Q: What does HSE give for the oxygen interstitial (O_i) in the vicinity of the SiO2–4H-SiC(1-100) interface (1.8 Å into the 4H-SiC from interface 2, bonded to 1 C + 1 Si at charge +2, bonded to 3 Si at charge -2) (remark: one site in one model; one charge is only metastable; includes a wider rearrangement of the stack; the defect moves or rebonds away from this site; this method missed its lab check)?
A: The transition level above valence band of 4H-SiC (+2/0) is -0.49 eV, the transition level below conduction band of 4H-SiC (+2/0) is 3.63 eV, the transition level above valence band of amorphous SiO2 (+2/0) is 2.00 eV, the transition level below conduction band of amorphous SiO2 (+2/0) is 5.47 eV, the transition level above valence band of 4H-SiC (+1/0) is -0.51 eV and the transition level below conduction band of 4H-SiC (+1/0) is 3.64 eV.